Simulation summary

Q: What does r²SCAN give for TiSBr (space group P21/m)?
A: The mass density is 3.83 g/cm3, the energy above the convex hull of competing phases is 15 meV atom⁻¹, the crystal binding energy relative to isolated atoms is 4.53 eV/atom and the DOS at EF is 0.34 per eV per atom.